Computed values

Formula & Case & Theory & Remark & Segregation energy from the same defect in bulk WSi2 (negative if bound) [eV] \\
\hline
diffusion of the interstitial F along the coincidence interface of tetragonal WSi2(110) with Ti-terminated TiN(111) & matched at 4:9 surface cells, rotated by 0.2°, TiN strained by 1.2% and 0.4% & r²SCAN & this method missed its lab check; an idealized interface & -4.47 \\